Task: estimate the optB88-vdW//rev-vdW-DF2 result for PtI2 adsorbed on Si-terminated PtSi(011) (axes b < a < c) (remark: the same calculation in rev-vdW-DF2 missed its lab check on binding energies).
Answer: harmonic Gibbs free energy of adsorption at 10 Pa and 200 °C -3.16 eV, harmonic Gibbs free energy of adsorption at 10 Pa and 300 °C -2.89 eV and harmonic Gibbs free energy of adsorption at 10 Pa and 400 °C -2.62 eV

Q: What does rev-vdW-DF2 give for AlH(N(CH3)2)2 adsorbed on Al/Co-terminated CoAl(110) (remark: this method missed its lab check on binding energies; some starts fell apart, so it may be short-lived)?
A: The harmonic Gibbs free energy of adsorption at 10 Pa and 200 °C is -1.78 eV, the harmonic Gibbs free energy of adsorption at 10 Pa and 300 °C is -1.48 eV and the harmonic Gibbs free energy of adsorption at 10 Pa and 400 °C is -1.18 eV.